{"formula": "Zn MOF-74 with Mn on 3 of six sites and F on its rings", "xc": "The DFT code (rVV10)", "magnitude of the PH3 adsorption energy [kJ/mol]": 70.8, "magnitude of the CO2 adsorption energy [kJ/mol]": 39.3, "maximum diameter of a sphere that can be included [Å]": 11.7, "largest free sphere diameter [Å]": 10}